Computed values

C4 Lu4 Ni13 [Cmmm, no. 65], r2SCAN structure, axes c < a < b / PBEsol + Boltzmann transport with a constant relaxation time (remark: the same calculation in r2SCAN missed its lab check on Hall coefficients for a constant mean free path; a component's sign depends on the scattering that is assumed) / ordinary weak-field Hall coefficient at 295 K (negative if electron-like) (field along a) 2.11 ×10⁻¹⁰ m³/C / ordinary weak-field Hall coefficient at 295 K (negative if electron-like) (field along b) 9.43 ×10⁻¹⁰ m³/C / ordinary weak-field Hall coefficient at 295 K (negative if electron-like) (field along c) 2.18 ×10⁻¹⁰ m³/C / ordinary weak-field Hall coefficient at 295 K (negative if electron-like) (averaged over directions) 4.57 ×10⁻¹⁰ m³/C
Cu4 Si4 Y3 [Immm, no. 71], r2SCAN structure, axes a < b < c / PBEsol + Boltzmann transport with a constant relaxation time (remark: the same calculation in r2SCAN missed its lab check on Hall coefficients for a constant mean free path; so anisotropic that a polycrystal's value can lie far from the mean) / ordinary weak-field Hall coefficient at 295 K (negative if electron-like) (field along a) 5.88 ×10⁻¹⁰ m³/C / ordinary weak-field Hall coefficient at 295 K (negative if electron-like) (field along b) -0.496 ×10⁻¹⁰ m³/C / ordinary weak-field Hall coefficient at 295 K (negative if electron-like) (field along c) 9.33 ×10⁻¹⁰ m³/C / ordinary weak-field Hall coefficient at 295 K (negative if electron-like) (averaged over directions) 4.90 ×10⁻¹⁰ m³/C
B2 YRh [Pm-3m] / RPBE + Boltzmann transport with electron-phonon scattering (remark: the same calculation in r2SCAN missed its lab check on Hall coefficients for a constant mean free path; may not be converged) / ordinary weak-field Hall coefficient at 295 K (negative if electron-like) -0.026 ×10⁻¹⁰ m³/C
Li4 Sb4 Sr3 [Immm, no. 71], r2SCAN structure, axes a < b < c / HSE06 + Boltzmann transport with a constant mean free path (remark: the same calculation in r2SCAN missed its lab check; without dispersion, so weakly bound layers or chains may lie too far apart; its Fermi surface is small, so slight doping could change this greatly; a component's sign depends on the scattering that is assumed; so anisotropic that a polycrystal's value can lie far from the mean) / ordinary weak-field Hall coefficient at 295 K (negative if electron-like) (field along a) -92.8 ×10⁻¹⁰ m³/C / ordinary weak-field Hall coefficient at 295 K (negative if electron-like) (field along b) 264 ×10⁻¹⁰ m³/C / ordinary weak-field Hall coefficient at 295 K (negative if electron-like) (field along c) -70.3 ×10⁻¹⁰ m³/C / ordinary weak-field Hall coefficient at 295 K (negative if electron-like) (averaged over directions) 33.8 ×10⁻¹⁰ m³/C
Ga1 Y1 Zn1 [P6₃/mmc, no. 194], r2SCAN structure / r²SCAN + SOC + Boltzmann transport with a constant relaxation time (remark: the same calculation in r2SCAN missed its lab check on Hall coefficients for a constant mean free path; a component's sign depends on the scattering that is assumed) / ordinary weak-field Hall coefficient at 295 K (negative if electron-like) (field along a) 2.42 ×10⁻¹⁰ m³/C / ordinary weak-field Hall coefficient at 295 K (negative if electron-like) (field along c) 3.77 ×10⁻¹⁰ m³/C / ordinary weak-field Hall coefficient at 295 K (negative if electron-like) (averaged over directions) 2.87 ×10⁻¹⁰ m³/C
ZrCuGeAs [P4/nmm], r2SCAN structure / HSE06 + Boltzmann transport with a constant mean free path (remark: the same calculation in r2SCAN missed its lab check; a component's sign depends on the scattering that is assumed; so anisotropic that a polycrystal's value can lie far from the mean) / ordinary weak-field Hall coefficient at 295 K (negative if electron-like) (field along a) -19.3 ×10⁻¹⁰ m³/C / ordinary weak-field Hall coefficient at 295 K (negative if electron-like) (field along c) -0.091 ×10⁻¹⁰ m³/C / ordinary weak-field Hall coefficient at 295 K (negative if electron-like) (averaged over directions) -12.9 ×10⁻¹⁰ m³/C
B2 La3 N3 Ni2 [I4/mmm, no. 139], r2SCAN structure / HSE06 + Boltzmann transport with a constant mean free path (remark: the same calculation in r2SCAN missed its lab check; so anisotropic that a polycrystal's value can lie far from the mean) / ordinary weak-field Hall coefficient at 295 K (negative if electron-like) (field along a) -4.12 ×10⁻¹⁰ m³/C / ordinary weak-field Hall coefficient at 295 K (negative if electron-like) (field along c) -1.42 ×10⁻¹⁰ m³/C / ordinary weak-field Hall coefficient at 295 K (negative if electron-like) (averaged over directions) -3.22 ×10⁻¹⁰ m³/C
Al2 Pt3 Sr1 [P6/mmm, no. 191], r2SCAN structure / r²SCAN + SOC + Boltzmann transport with a constant relaxation time (remark: the same calculation in r2SCAN missed its lab check on Hall coefficients for a constant mean free path; so anisotropic that a polycrystal's value can lie far from the mean) / ordinary weak-field Hall coefficient at 295 K (negative if electron-like) (field along a) -0.320 ×10⁻¹⁰ m³/C / ordinary weak-field Hall coefficient at 295 K (negative if electron-like) (field along c) -4.08 ×10⁻¹⁰ m³/C / ordinary weak-field Hall coefficient at 295 K (negative if electron-like) (averaged over directions) -1.57 ×10⁻¹⁰ m³/C
Ge3 Ir1 Sr1 [I4mm, no. 107], r2SCAN structure / r²SCAN + SOC + Boltzmann transport with a constant relaxation time (remark: the same calculation in r2SCAN missed its lab check on Hall coefficients for a constant mean free path; the mean Hall coefficient's sign depends on the scattering that is assumed) / ordinary weak-field Hall coefficient at 295 K (negative if electron-like) (field along a) 2.58 ×10⁻¹⁰ m³/C / ordinary weak-field Hall coefficient at 295 K (negative if electron-like) (field along c) 3.90 ×10⁻¹⁰ m³/C / ordinary weak-field Hall coefficient at 295 K (negative if electron-like) (averaged over directions) 3.02 ×10⁻¹⁰ m³/C
Au7 Rb4 Sn2 [R3̄m, no. 166], r2SCAN structure / PBEsol + Boltzmann transport with a constant mean free path (remark: the same calculation in r2SCAN missed its lab check) / ordinary weak-field Hall coefficient at 295 K (negative if electron-like) (field along a) -5.32 ×10⁻¹⁰ m³/C / ordinary weak-field Hall coefficient at 295 K (negative if electron-like) (field along c) -27.3 ×10⁻¹⁰ m³/C / ordinary weak-field Hall coefficient at 295 K (negative if electron-like) (averaged over directions) -12.6 ×10⁻¹⁰ m³/C
LaNi2AsN [Cmcm], r2SCAN structure, axes a < c < b / r²SCAN + Boltzmann transport with a constant relaxation time (remark: this method missed its lab check on Hall coefficients for a constant mean free path; a component's sign depends on the scattering that is assumed) / ordinary weak-field Hall coefficient at 295 K (negative if electron-like) (field along a) -0.039 ×10⁻¹⁰ m³/C / ordinary weak-field Hall coefficient at 295 K (negative if electron-like) (field along b) 0.704 ×10⁻¹⁰ m³/C / ordinary weak-field Hall coefficient at 295 K (negative if electron-like) (field along c) -2.48 ×10⁻¹⁰ m³/C / ordinary weak-field Hall coefficient at 295 K (negative if electron-like) (averaged over directions) -0.604 ×10⁻¹⁰ m³/C
CaZnSi [P63/mmc], r2SCAN structure / LAK + Boltzmann transport with a constant mean free path (remark: the same calculation in r2SCAN missed its lab check; the mean Hall coefficient's sign depends on the scattering that is assumed) / ordinary weak-field Hall coefficient at 295 K (negative if electron-like) (field along a) -105 ×10⁻¹⁰ m³/C / ordinary weak-field Hall coefficient at 295 K (negative if electron-like) (field along c) 75.9 ×10⁻¹⁰ m³/C / ordinary weak-field Hall coefficient at 295 K (negative if electron-like) (averaged over directions) -44.6 ×10⁻¹⁰ m³/C
Ga1 Rh1 Zr1 [P6̄2m, no. 189], r2SCAN structure / PBEsol + Boltzmann transport with a constant mean free path (remark: the same calculation in r2SCAN missed its lab check; so anisotropic that a polycrystal's value can lie far from the mean) / ordinary weak-field Hall coefficient at 295 K (negative if electron-like) (field along a) -1.66 ×10⁻¹⁰ m³/C / ordinary weak-field Hall coefficient at 295 K (negative if electron-like) (field along c) 3.56 ×10⁻¹⁰ m³/C / ordinary weak-field Hall coefficient at 295 K (negative if electron-like) (averaged over directions) 0.084 ×10⁻¹⁰ m³/C
Au3 Cd5 [I4/mcm, no. 140], r2SCAN structure / PBEsol + Boltzmann transport with a constant mean free path (remark: the same calculation in r2SCAN missed its lab check) / ordinary weak-field Hall coefficient at 295 K (negative if electron-like) (field along a) -3.46 ×10⁻¹⁰ m³/C / ordinary weak-field Hall coefficient at 295 K (negative if electron-like) (field along c) -8.64 ×10⁻¹⁰ m³/C / ordinary weak-field Hall coefficient at 295 K (negative if electron-like) (averaged over directions) -5.19 ×10⁻¹⁰ m³/C
Cu4 Sc3 Si4 [Immm, no. 71], r2SCAN structure, axes a < b < c / PBEsol + Boltzmann transport with a constant mean free path (remark: the same calculation in r2SCAN missed its lab check; a component's sign depends on the scattering that is assumed; so anisotropic that a polycrystal's value can lie far from the mean) / ordinary weak-field Hall coefficient at 295 K (negative if electron-like) (field along a) 9.86 ×10⁻¹⁰ m³/C / ordinary weak-field Hall coefficient at 295 K (negative if electron-like) (field along b) 0.967 ×10⁻¹⁰ m³/C / ordinary weak-field Hall coefficient at 295 K (negative if electron-like) (field along c) 12.7 ×10⁻¹⁰ m³/C / ordinary weak-field Hall coefficient at 295 K (negative if electron-like) (averaged over directions) 7.83 ×10⁻¹⁰ m³/C
C1 Lu5 Si3 [P6₃/mcm, no. 193], r2SCAN structure / HSE06 + Boltzmann transport with a constant relaxation time (remark: the same calculation in r2SCAN missed its lab check on Hall coefficients for a constant mean free path; a component's sign depends on the scattering that is assumed; so anisotropic that a polycrystal's value can lie far from the mean) / ordinary weak-field Hall coefficient at 295 K (negative if electron-like) (field along a) 14.6 ×10⁻¹⁰ m³/C / ordinary weak-field Hall coefficient at 295 K (negative if electron-like) (field along c) -3.05 ×10⁻¹⁰ m³/C / ordinary weak-field Hall coefficient at 295 K (negative if electron-like) (averaged over directions) 8.69 ×10⁻¹⁰ m³/C
koutekite (Cu₅As₂), r2SCAN structure, axes c < a < b / HSE06 + Boltzmann transport with a constant relaxation time (remark: the same calculation in r2SCAN missed its lab check on Hall coefficients for a constant mean free path) / ordinary weak-field Hall coefficient at 295 K (negative if electron-like) (field along a) 0.355 ×10⁻¹⁰ m³/C / ordinary weak-field Hall coefficient at 295 K (negative if electron-like) (field along b) 0.528 ×10⁻¹⁰ m³/C / ordinary weak-field Hall coefficient at 295 K (negative if electron-like) (field along c) 1.31 ×10⁻¹⁰ m³/C / ordinary weak-field Hall coefficient at 295 K (negative if electron-like) (averaged over directions) 0.732 ×10⁻¹⁰ m³/C
Ta2 Te3 [C2/m, no. 12], r2SCAN structure, axes b < c < a / LAK + Boltzmann transport with a constant relaxation time (remark: the same calculation in r2SCAN missed its lab check on Hall coefficients for a constant mean free path; without dispersion, so weakly bound layers or chains may lie too far apart; so anisotropic that a polycrystal's value can lie far from the mean) / ordinary weak-field Hall coefficient at 295 K (negative if electron-like) (averaged over directions) -8.85 ×10⁻¹⁰ m³/C
beta′-AgZn [Pm3̄m, no. 221] / PBEsol + Boltzmann transport with electron-phonon scattering (remark: the same calculation in r2SCAN missed its lab check on Hall coefficients for a constant mean free path; may not be converged; the functionals disagree on the Hall coefficient's sign) / ordinary weak-field Hall coefficient at 295 K (negative if electron-like) 0.098 ×10⁻¹⁰ m³/C / phonon-limited Hall mobility at 295 K 1.9 cm²/(V s)
Ga2 N1 V3 [P4₁32, no. 213], r2SCAN structure / r²SCAN + Boltzmann transport with a constant relaxation time (remark: this method missed its lab check on Hall coefficients for a constant mean free path; a lower, magnetic state may exist; the mean Hall coefficient's sign depends on the scattering that is assumed) / ordinary weak-field Hall coefficient at 295 K (negative if electron-like) -9.35 ×10⁻¹⁰ m³/C
Be1 Pd3 [Cmcm, no. 63], r2SCAN structure, axes a < c < b / LAK + Boltzmann transport with a constant relaxation time (remark: the same calculation in r2SCAN missed its lab check on Hall coefficients for a constant mean free path) / ordinary weak-field Hall coefficient at 295 K (negative if electron-like) (field along a) -1.89 ×10⁻¹⁰ m³/C / ordinary weak-field Hall coefficient at 295 K (negative if electron-like) (field along b) -2.16 ×10⁻¹⁰ m³/C / ordinary weak-field Hall coefficient at 295 K (negative if electron-like) (field along c) -1.57 ×10⁻¹⁰ m³/C / ordinary weak-field Hall coefficient at 295 K (negative if electron-like) (averaged over directions) -1.88 ×10⁻¹⁰ m³/C
LuRh₂ Laves phase, r2SCAN structure / PBEsol + Boltzmann transport with a constant mean free path (remark: the same calculation in r2SCAN missed its lab check) / ordinary weak-field Hall coefficient at 295 K (negative if electron-like) 1.85 ×10⁻¹⁰ m³/C
Ga1 Lu1 Ni1 [Pnma, no. 62], r2SCAN structure, axes b < a < c / LAK + Boltzmann transport with a constant mean free path (remark: the same calculation in r2SCAN missed its lab check; so anisotropic that a polycrystal's value can lie far from the mean) / ordinary weak-field Hall coefficient at 295 K (negative if electron-like) (field along a) -2.08 ×10⁻¹⁰ m³/C / ordinary weak-field Hall coefficient at 295 K (negative if electron-like) (field along b) -4.85 ×10⁻¹⁰ m³/C / ordinary weak-field Hall coefficient at 295 K (negative if electron-like) (field along c) -1.47 ×10⁻¹⁰ m³/C / ordinary weak-field Hall coefficient at 295 K (negative if electron-like) (averaged over directions) -2.80 ×10⁻¹⁰ m³/C
HgCd2 [I4/mmm], r2SCAN structure / r²SCAN + SOC + Boltzmann transport with a constant mean free path (remark: the same calculation in r2SCAN missed its lab check; the mean Hall coefficient's sign depends on the scattering that is assumed) / ordinary weak-field Hall coefficient at 295 K (negative if electron-like) (field along a) 1.25 ×10⁻¹⁰ m³/C / ordinary weak-field Hall coefficient at 295 K (negative if electron-like) (field along c) -0.089 ×10⁻¹⁰ m³/C / ordinary weak-field Hall coefficient at 295 K (negative if electron-like) (averaged over directions) 0.804 ×10⁻¹⁰ m³/C